First-principles data

Calculations on lead tin zinc telluride (PbSn2ZnTe4) in Pmm2 (under an applied pressure of 0.5 GPa) with HSE06 hybrid DFT yield a theoretical band gap of 0.00 eV.

With DFT-LDA, we obtain for SrRuTeO6 in P312 a largest local magnetic moment (spin contribution) of 1.408 Bohr magnetons.

With PBEsol+SOC, we obtain for Fe2AgIn3 in P4/mmm a density of states within about 0.2 eV of the Fermi energy of 0.944 states/eV per atom, a largest local magnetic moment (spin contribution) of 2.128 Bohr magnetons and a largest orbital moment magnitude on any atom of 0.106 Bohr magnetons.

Calculations on the Cr-Ni compound CrNi2 in Fmmm with rSCAN yield a net spin moment of 0.17 μB/atom.